{"formula": "SiOCH-like methylated a-SiO₂ (2.8 Si-CH₃/nm², 1.4 OH/nm²) after MoF₆ has reacted with surface O-H to give surface O-MoF₅ and release HF", "case": "reaction MoF5* + H2 → MoHF4* + HF, A = 1.45 nm² per cell", "xc": "r²SCAN+rVV10", "remark": "one patch of a glass that a learned potential made; the slab may have a lower form", "Mo-H distance of the bond formed in the reaction, in the product geometry [Å]": 1.67}
{"formula": "Si(100)-(2×1), with one H on each dimer atom, carrying the product of Si-H* + MoCl5 → Si-MoCl4* + HCl", "case": "reaction MoCl4* + H2 → MoHCl3* + HCl, A = 1.18 nm² per cell", "xc": "r²SCAN+rVV10", "Mo-H distance of the bond formed in the reaction, in the product geometry [Å]": 1.66}
{"formula": "hydroxylated monoclinic ZrO2(-111), with 4.5 bridging OH per nm², carrying the product of O-H* + MoO2Cl2 → O-MoO2Cl* + HCl", "case": "reaction MoO2Cl* + H2 → MoHO2* + HCl, A = 1.33 nm² per cell", "xc": "r²SCAN+rVV10", "remark": "the precursor's own reaction is doubtful", "Mo-H distance of the bond formed in the reaction, in the product geometry [Å]": 1.73}
{"formula": "amorphous Si₃N₄ surface with 4.3 NH₂ and 4.3 NH groups per nm² after MoF₆ reacts with N-H* to form N-MoF₅* and release HF", "case": "reaction MoF5* + H2 → MoHF4* + HF, A = 1.16 nm² per cell", "xc": "r²SCAN+rVV10", "remark": "its edge-sharing tetrahedra may be unusually reactive; one patch of a glass that a learned potential made; the precursor's own reaction is doubtful; the slab has a lower form", "Mo-H distance of the bond formed in the reaction, in the product geometry [Å]": 1.67}